| compound | symmetry | system | functional | remark | result |
|---|---|---|---|---|---|
| Cu (copper) | - | - | PBE | - | density of states within about 0.2 eV of the Fermi level 0.308 states/eV per atom; mean Fermi velocity 10.76 10⁵ m/s |
| Ga$_{2}$CO | P3m1 | at a pressure of 5 GPa | PBEsol | - | density of states within about 0.2 eV of the Fermi level 0.127 states/eV per atom |
| B2 cobalt aluminide | - | [111] axis strained uniaxially by +1.5% | PBEsol | - | density of states within about 0.2 eV of the Fermi level 0.432 states/eV per atom; mean Fermi velocity 3.173 10⁵ m/s; energy relative to the unstrained cell 2.707 meV/atom; uniaxial stress, positive in tension 5.124 GPa |
| CoAgSi2 | Pmn21 | - | r2SCAN | - | density of states within about 0.2 eV of the Fermi level 0.370 states/eV per atom |
| Co-Cu-Sn compound CoCu$_{2}$Sn | P4mm | - | PBE | - | density of states within about 0.2 eV of the Fermi level 0.652 states/eV per atom; mean Fermi velocity 3.696 10⁵ m/s; spin polarisation near the Fermi level -35.36 %; largest spin moment on one atom 1.042 μB |
| Mn-Fe-Pt compound MnFePt | P3m1 | fixed MnFeNi cell | PW91 | - | density of states within about 0.2 eV of the Fermi level 1.070 states/eV per atom; mean Fermi velocity 3.741 10⁵ m/s |
| In5Sn | R32 | - | r2SCAN | - | density of states within about 0.2 eV of the Fermi level 0.476 states/eV per atom |
| Ni-Ag-Sn compound Ni$_{3}$Ag$_{3}$Sn$_{2}$ | Pmm2 | - | PBEsol | - | density of states within about 0.2 eV of the Fermi level 0.602 states/eV per atom |
| Nb-W-Mo compound NbW$_{2}$Mo$_{2}$ | Fmm2 | - | PBEsol | - | density of states within about 0.2 eV of the Fermi level 0.478 states/eV per atom |
| NdS | Fm-3m | +2.4% uniaxial strain along [001], other dimensions held | PBEsol+U | - | density of states within about 0.2 eV of the Fermi level 0.537 states/eV per atom; mean Fermi velocity 6.731 10⁵ m/s; spin polarisation near the Fermi level 26.63 %; largest spin moment on one atom 2.949 μB; energy relative to the unstrained cell 8.381 meV/atom; uniaxial stress, positive in tension 4.808 GPa |
| molybdenum iron nitride (Mo$_{3}$FeN$_{4}$) | P2/m | - | RPBE | - | density of states within about 0.2 eV of the Fermi level 0.583 states/eV per atom; spin polarisation near the Fermi level -1.73 %; largest spin moment on one atom 2.804 μB |
| tetragonal Ga2 K1 Zn2 | #129 | - | PW91 | - | density of states within about 0.2 eV of the Fermi level 0.458 states/eV per atom |
| Ti-Ga-Al compound Ti$_{2}$GaAl | Pmmm | -1% equibiaxial strain in (001) | PBEsol | - | density of states within about 0.2 eV of the Fermi level 0.836 states/eV per atom |
| CrInCN | P4/mmm | fixed InTiCN cell | rSCAN | - | density of states within about 0.2 eV of the Fermi level 0.399 states/eV per atom; mean Fermi velocity 4.436 10⁵ m/s; spin polarisation near the Fermi level 60.97 %; largest spin moment on one atom 3.013 μB |
| W-Nb compound W$_{2}$Nb | Fmmm | - | LDA | - | density of states within about 0.2 eV of the Fermi level 0.459 states/eV per atom; mean Fermi velocity 7.973 10⁵ m/s |
| TaAs | P-6m2 | - | PBE | - | density of states within about 0.2 eV of the Fermi level 0.141 states/eV per atom |
| Mn-Co-Pd-Fe compound MnCoPd$_{3}$Fe$_{3}$ | Pmm2 | - | PBEsol | - | density of states within about 0.2 eV of the Fermi level 0.910 states/eV per atom; spin polarisation near the Fermi level -67.18 %; largest spin moment on one atom 3.611 μB |
| manganese cobalt palladium germanide (Mn$_{2}$CoPdGe$_{2}$) | P-6m2 | fixed Mn$_{2}$CoNiGe$_{2}$ cell | PBE | - | density of states within about 0.2 eV of the Fermi level 0.716 states/eV per atom; spin polarisation near the Fermi level -19.44 %; largest spin moment on one atom 2.530 μB |
| Au-Cu compound AuCu$_{6}$ | R-3m | - | RPBE | - | density of states within about 0.2 eV of the Fermi level 0.303 states/eV per atom |
| strontium calcium ruthenium oxide (SrCaRu$_{2}$O$_{6}$) | I-42m | -2.4% biaxial strain parallel to (001), zero out-of-plane strain | PBEsol | - | density of states within about 0.2 eV of the Fermi level 0.561 states/eV per atom; spin polarisation near the Fermi level -15.38 %; largest spin moment on one atom 0.795 μB; energy relative to the unstrained cell 18.75 meV/atom; mean in-plane stress, positive in tension -11.05 GPa |
| Pd2GeSi | Pmc21 | - | r2SCAN | - | density of states within about 0.2 eV of the Fermi level 0.262 states/eV per atom |
| rhenium molybdenum sulfide (ReMoS$_{4}$) | - | sheet | PBE+rVV10L | - | density of states within about 0.2 eV of the Fermi level 0.496 states/eV per atom |
| TaWS4 | - | sheet | r2SCAN | - | density of states within about 0.2 eV of the Fermi level 0.353 states/eV per atom |
| W-Mo compound W$_{7}$Mo | C2/m | -2.4% equibiaxial strain in (001) | PBEsol | - | density of states within about 0.2 eV of the Fermi level 0.496 states/eV per atom; energy relative to the unstrained cell 32.59 meV/atom; mean in-plane stress, positive in tension -14.28 GPa |
| cobalt nickel germanide (Co$_{3}$NiGe$_{4}$) | R3 | +1.6% equibiaxial strain in (0001) | r2SCAN | doubtful: the k-mesh, or the interpolation on it, may be too coarse | density of states within about 0.2 eV of the Fermi level 0.421 states/eV per atom |
| NiLaBN | P4/nmm | - | PBEsol | - | density of states within about 0.2 eV of the Fermi level 0.427 states/eV per atom |
| Au3Cu3Sb2 | Pmm2 | - | revPBE | - | density of states within about 0.2 eV of the Fermi level 0.337 states/eV per atom |
| Co-Pt-Pd-Ni compound CoPtPdNi | Pmmm | - | PBE | - | density of states within about 0.2 eV of the Fermi level 1.413 states/eV per atom; mean Fermi velocity 2.729 10⁵ m/s; spin polarisation near the Fermi level -70.51 %; largest spin moment on one atom 2.018 μB |
| barium palladium phosphide (BaPd$_{2}$P$_{2}$) | I4/mmm | initial space group C2/m | PW91 | doubtful | density of states within about 0.2 eV of the Fermi level 0.422 states/eV per atom |
| BaSnO$_{3}$ (barium stannate) | Pm-3m | fixed BaPbO$_{3}$ cell | PBEsol | doubtful | density of states within about 0.2 eV of the Fermi level 0.037 states/eV per atom |
| rutile vanadium dioxide | - | [001] axis strained uniaxially by -2.4% | PBE | - | density of states within about 0.2 eV of the Fermi level 0.515 states/eV per atom; spin polarisation near the Fermi level 85.15 %; largest spin moment on one atom 1.027 μB; energy relative to the unstrained cell 7.013 meV/atom; uniaxial stress, positive in tension -9.125 GPa |
| Ti$_{3}$BC$_{2}$ | I4/mmm | at a pressure of 16 GPa | PBE | - | density of states within about 0.2 eV of the Fermi level 0.268 states/eV per atom |